Computed values

SrHfVO5 (C2/c, no. 15) by r²SCAN+U => depth of the opposite-spin VBM below the overall VBM 2.28 eV, energy separation between the spin-up and spin-down conduction band minima 0.76 eV